DFT results

| Formula | Space group | System | Functional | Remark | Result |
|---|---|---|---|---|---|
| heavily S-doped InN (P6₃mc) at a doping level of 4.5×10²⁰ cm⁻³ (1.39% of N replaced) | - | periodic array of neutral dopants, at the undoped r2SCAN lattice, no spin-orbit coupling | r2SCAN meta-GGA | not checked against measurements | rigid-band Fermi level above the CBM of the pristine host at the same electron density 1.253 eV; density of states at the Fermi energy for a rigid-band model of the pristine host with equal electron density 1.1e+21 per eV per cm³ |
| hexagonal boron nitride | - | Si_B–Al_B, at the measured lattice, charge +1, atom: Si with 4 N at 1.63 to 1.98 Å, part of the defect | PBEsol ΔSCF on r2SCAN geometries | such values missed their lab check; the frozen core may make Si's shifts 10 to 20% too large | ΔEB(Si 2p) relative to Si_B (q = +1) -0.35 eV |
| otherwise H-terminated Si(001)-(2×1) | - | reaction GeH3CH3(g) → GeH2CH3* + H* (dissociative adsorption) at neighbouring atoms of two dimers in one row (bare Si and bare Si), 2.36 nm² cell | r2SCAN+rVV10 | - | Ge–Si distance for the bond formed in the reaction, in the product 2.38 Å; H–Si distance for the bond formed in the reaction, in the product 1.49 Å |
| hydroxylated m-HfO2(-111) with 2.3 terminal OH, 2.3 bridging OH and 2.3 H2O per nm² | - | surface O atom (bonded to H and Hf, and to Zn of the adsorbate; 0.2 Å below the adsorbate-free surface's top heavy atom) beside the adsorbed product of the step O-H* + ZnEt2 → O-ZnEt* + C2H6, coverage 0.76 per nm² | HSE06 ΔSCF on r2SCAN+rVV10 geometries | its lab check passed, but had no case like this; the product may have lower forms | O 1s core ionization energy (relative to the vacuum level of the surface with no adsorbate, calibrated using one experimental peak) 536.30 eV; oxygen 1s core-electron binding energy shift (ΔCEBE) from the same level in the substrate 1.57 eV |
| gas-phase dissociation Hf(OMe)4(thf) → Hf(OMe)3(thf) + OCH3 | - | thf: tetrahydrofuran | B2GP-PLYP-D3(BJ)//ωB97X-D3(BJ) | not checked against measurements | BDE at 0 K 5.18 eV |
| zinc blende AlN with As on 8.33% of the anion sites | - | stress-free, Al48N44As4 cell | DFT (PBEsol) | not checked against measurements | unit-cell parameter a 4.473 Å |
| germanium monotelluride | No. 160 | polar rhombohedral structure, in shear on (10-11) along [-12-10], other stresses relaxed | DFT (PBEsol) | the same calculation in r2SCAN missed its lab check; the functionals may not fail in the same way; the crystal gives way abruptly | ideal shear strength (first maximum of the true stress) 1.59 GPa |
| the gas-phase reaction MoO2(acac)2 + cyclo[NHSiH2NHSiH2] → MoO2(cyclo[NSiH2NHSiH2])(acac) + Hacac | - | second reactant: a molecular model of a silazane ring of two Si; surface modeled: silicon nitride; Hacac: acetylacetone (enol), acac: acetylacetonate | r2SCAN-D4//ωB97X-D3(BJ) | not checked against measurements; a structure keeps a stray imaginary mode | enthalpy of reaction at 298 K 39.7 kJ mol⁻¹ |
| hexagonal germanium oxide | - | point defect Hf_Ge, charge +1, spin 1/2, about C1 symmetry, nucleus: Ge with 4 O at 1.73 to 1.76 Å, 3.59 Å from the atom with the most spin | DD-PBE0 on HSE06 geometries | the isotropic part lacks core polarization | isotropic component of the germanium-73 hyperfine tensor 0.99 MHz; ⁷³Ge anisotropic hf coupling A_aniso (A∥ = A_iso + 2A_aniso) -0.05 MHz |
| diamond (carbon) | - | C_i–C_i, charge -1, C1 symmetry, local vibrational mode: the 3rd highest of 9 found about its light atoms, mainly a stretch of C-C | r2SCAN meta-GGA | - | ν_harm 1746 cm⁻¹; harmonic LVM frequency ω of the doubly ¹³C-labeled defect (both ¹²C replaced) 1710 cm⁻¹; wavenumber ν̃ in the harmonic approximation (C-13 replacing one C-12 atom 1.35 Å away from the defect's C) 1722 cm⁻¹ |
| N-doped ZnSe (F-43m, 6.9×10²⁰ cm⁻³, 3.12% of Se sites substituted) | - | periodic array of neutral dopants, at the undoped r2SCAN lattice, no spin-orbit coupling | HSE06 on r2SCAN geometries | this method missed its lab check | calculated change in the gap between the host-like VBM and CBM on doping -0.154 eV |
| cobalt metal | No. 194 | freestanding 1.19 nm (0001) film, 6 atomic layers, with 9.6 H atoms/nm² adsorbed in an ordered layer on the top face | DFT (PBEsol) | - | relaxed d_1,2 (top layer = 1) 1.940 Å; relaxed d_2,3 (top layer = 1) 2.002 Å; relaxed d_3,4 (top layer = 1) 1.960 Å |
| paraguanajuatite (bismuth triselenide) | - | point defect Pt_Bi | DD-RSH-CAM | spin-orbit coupling matters here, and is left out; less sure for a partly filled d or f shell; this method missed its lab check | (1+/1−) transition level above the valence band 0.56 eV; (1+/1−) transition level below the conduction band 0.18 eV |
| AlN(10-10) with adsorbed NH2 (one per top Al) and H (one per top N) | - | reaction N-AlMe(OiPr)* + N2H4 → N-Al(OiPr)(NHNH2)* + CH4 (co-reactant's ligand exchange; following N-H* + AlMe2(OiPr) → N-AlMe(OiPr)* + CH4; the grafted Al is bonded to one N and one NH2 of the surface), 0.93 nm² cell | transition-state theory on rev-vdW-DF2//r2SCAN+rVV10 | r2SCAN+rVV10 missed its lab check on barriers; a higher saddle may lie on the way; a lower path may exist | log k (base 10, s⁻¹) referenced to the adsorbed state, T = 300 °C -0.4; log k (base 10, s⁻¹) referenced to the adsorbed state, T = 400 °C 1.6 |
| ruthenium metal | No. 225 | in uniaxial strain normal to (111), lateral lattice held | r2SCAN meta-GGA | run without spin, though a magnetic state lies lower at the highest stress; past the first instability in r2SCAN | lowest vibrational frequency of a small supercell strained 6% in tension (rigid translations removed, imaginary shown as negative) -2.47 THz; lowest vibrational frequency of a small supercell strained 9% in tension (rigid translations removed, imaginary shown as negative) -3.93 THz; lowest vibrational frequency of a small supercell strained 15% in tension (rigid translations removed, imaginary shown as negative) -5.25 THz |
| an extra Co atom in amorphous La2Hf2O7 | - | charge +2, Fermi level at mid-gap, mean over cells' lowest sites | r2SCAN+rVV10 on r2SCAN geometries | not checked against measurements; a learned potential made the glass; the glass settled further in some cells | E_sol vs. bulk Co 0.58 eV; E_sol (ref. free Co atom) -4.31 eV |
| HF-mediated Si–O bond scission in the SiO2 model cluster Si(OH)F2-OSiH3 in water | - | 2 further explicit waters, etchant at 1 mol/L, associative path | ωB97M-V/C-PCM//B3LYP-D4 | this method missed its lab check; the change with temperature is unreliable | common logarithm of the transition-state theory (TST) rate per bond per second in 1 molar etchant at 80 °C 4.3 |
| paratellurite (tellurium(IV) oxide) | - | point defect Mn_Te | r2SCAN with HSE06 band edges | less sure for a partly filled d or f shell; the host's gap may be too narrow; this method missed its lab check | (3+/2+) triple donor level above the valence band 0.64 eV; (3+/2+) triple donor level below the conduction band 3.52 eV; (2+/0) transition level above the valence band 0.65 eV; (2+/0) transition level below the conduction band 3.51 eV; (0/1−) acceptor level above the valence band 1.53 eV; (0/1−) acceptor level below the conduction band 2.64 eV |
| amorphous In-Ga-Zn oxide (In:Ga:Zn = 1:4:1) | - | O atom (bonded to 1 In and 2 Ga; 3.96 Å from the defect) at interstitial H (charge -1; as a hydroxyl; nearest metals Ga at 2.5 Å, Zn at 2.7 Å, In at 2.7 Å, Ga at 3.0 Å and In at 3.0 Å) | LAK on r2SCAN geometries | such values missed their lab check; a learned potential made the glass; it may ionize in a larger cell; metals trap two of the electrons, and in HSE06 such forms are almost never as stable as charge +1; includes a lasting rearrangement of the glass | NQCC C_Q for ¹⁷O 2.65 MHz |
| α-Al2O3 (0001) (hydroxylated, bridging OH: 15.3 nm⁻²) | - | O atom (in a molecule with no bond to the surface; bonded to C; accepting 2 H bonds from O) of intact adsorbed butanal, coverage 0.73 per nm² | r2SCAN ΔSCF on r2SCAN+rVV10 geometries | not checked against measurements; less sure, as electrons probably drifted into a level that the hole pulls down | core-level O 1s binding-energy shift (relative to O bonded to C in gaseous butanal) -1.51 eV; final-state (screening) part of the O 1s shift (relative to O bonded to C in gaseous butanal) -1.48 eV |
| zinc blende SiGe | No. 216 | V_Si–Sn_Ge, an ordered alloy, charge -1, spin 1/2, about Cs symmetry, nucleus: Si with 4 Ge at 2.40 to 2.46 Å, 4.54 Å from the atom with the most spin | HSE06 hybrid DFT | sensitive to the k-mesh; the isotropic part lacks core polarization | ²⁹Si HFC Axx (principal value of smallest magnitude) 4.70 MHz; median-magnitude eigenvalue of A(²⁹Si) 4.75 MHz; largest-magnitude principal value of the ²⁹Si hyperfine tensor 7.81 MHz |
| polar orthorhombic (Pca21) HfO2 with Gd on 6.25% of the cation sites and compensating vacancies on 1.56% of the O sites | - | clamped to the polar phase's (001) plane at -1% biaxial strain, in its own lowest orientation, one quasi-random Hf30Gd2O63 cell | DFT-LDA | not checked against measurements | energy relative to the polar orthorhombic Pca2_1 film 0.0 meV per formula unit |
| amorphous As2Se3 | - | reaction As-Se + NH3 → As-NH2 + H-Se of one molecule with one As-Se bond, at one 2.46 Å bond picked for a low transition state, with the attacked As bonded to 3 Se, and the leaving Se to 2 As at an angle of 91° to the bond | PBE0-D3(BJ) on r2SCAN+rVV10 geometries | the same calculation in r2SCAN+rVV10 missed its lab check on reaction energies; a learned potential made the glass | E(product) − E(empty glass) − E(free molecule) 0.30 eV |
| the gas-phase abstraction Cu(hfac)(vtms) + H → Cu(Si(CH2)(CH3)2(CHCH2))(hfac) + H2 | - | hfac: hexafluoroacetylacetonate, vtms: vinyltrimethylsilane, SiC5H12 | ωB97M-V//ωB97X-D3(BJ) | - | Eckart tunneling correction factor for the highest transition state at 100 °C 4.4; Eckart tunneling correction factor for the highest transition state at 200 °C 2.4; Eckart tunneling correction factor for the highest transition state at 300 °C 1.8; Eckart tunneling correction factor for the highest transition state at 400 °C 1.6 |
| amorphous SiO2 terminated with 2.1 OSiMe3 and 2.1 OH per nm² | - | C atom (in C4H13HfO4; bonded to 3 H and O; C-O 1.40 Å; one of 3 alike) of reacted Hf(OMe)4 (turned into C4H13HfO4 (with H from the slab, on O)), coverage 0.69 per nm² | r2SCAN ΔSCF on r2SCAN+rVV10 geometries | its lab check passed, but had no case like this; one small patch, and a learned potential made the glass; the surface is metastable, as it has a lower form; other products may be lower | C 1s core ionization energy (relative to the vacuum level of the surface with no adsorbate, calibrated using one experimental peak) 290.63 eV |
| Se vacancy filled by OH2 in a freestanding 2H-WSe2 monolayer | - | - | rev-vdW-DF2 | depends on the cell's size; the same atoms are lower as another defect; such values missed their lab check | (0/1−) acceptor level above the valence band 1.81 eV; (0/1−) acceptor level below the conduction band -0.21 eV; vacuum-referenced (0/-1) charge transition level -3.50 eV |
| hydroxylated wurtzite ZnO(0001), with 5.6 bridging OH per nm² | - | surface Zn atom (bonded to 3 O, and to O of the adsorbate; 1.3 Å below the adsorbate-free surface's top heavy atom) beside intact adsorbed hexafluoroacetylacetone (enol), coverage 0.92 per nm² | PBEsol ΔSCF on r2SCAN+rVV10 geometries | its lab check passed, but had no case like this; the slab has an unscreened polarization field; the slab's own field lowers the top's lines by roughly 0.2 eV against the substrate's; its calibration, in a metal, may not carry over; a bond of the surface opens | Zn 2p3/2 core ionization energy (relative to the vacuum level of the surface with no adsorbate, calibrated using one experimental peak) 1024.04 eV |
| magnesia | - | point defect Cu_Mg, neutral, 1 unpaired electron, 1e20 defects/cm³ | r2SCAN + T-matrix and Boltzmann transport | this method missed its lab check; leaves out scattering by the defect's spin or reorientation | loss of lattice thermal conductivity (LTC) at 300 K 20 %; excess thermal resistivity at 300 K 4.7 m K/kW |
| reaction Rh(acac)(cod)* → Rh(cod)* + acac* on Rh(111) precovered with 23.5 B per nm² | - | 1.57 nm² cell, acac: acetylacetonate, cod: 1,5-cyclooctadiene | optB88-vdW//rev-vdW-DF2 | the same calculation in rev-vdW-DF2 missed its lab check on clean surfaces' barriers; the surface itself rearranges; an adsorbed state may be short-lived; the layer has a lower arrangement that the search missed; the barrier may be far too high, as the path may not begin at the reactant's lowest pose; the saddle has no imaginary mode on a rigid slab; the search may have missed a lower arrangement of the layer; DFT didn't follow the whole path; the saddle is mainly another motion than the bond's breaking | reaction barrier measured from the adsorbed reactant 0.48 eV |
| reaction Mo((CH3)3CN)2(N(CH3)2)2* → Mo(CH3C(CH2)(CH3)N)((CH3)3CN)(N(CH3)2)2* + H* on Si-terminated tetragonal MoSi2(112) precovered with 4.8 CH3 per nm² | - | 1.65 nm² cell | optB88-vdW//rev-vdW-DF2 | the same calculation in rev-vdW-DF2 missed its lab check on clean surfaces' barriers; the surface itself rearranges; the layer rearranges into a higher form than its reference, and a lower one may exist; it binds differently on the clean surface | TS energy shift, covered minus clean surface, gas-referenced 3.07 eV |
| gas-phase ion-pair formation e⁻ + Sc(vinyl)3 → Sc(vinyl)2⁺ + C2H3⁻ + e⁻ | - | - | ωB97M-V//ωB97X-D3(BJ) | not checked against measurements | thermochemical threshold Eth(0 K) 8.43 eV |
| zinc-blende GaP | F-43m | Cd on Ga's site next to Mg on Ga's site, in its lowest form at each charge | HSE06 hybrid DFT | a doubtful electronic state; a charge isn't stable at this strain; not checked against measurements | formation energy relative to the unstrained crystal at +2% biaxial strain in the (001) plane, most stable orientation, defect charge 0 -351 meV |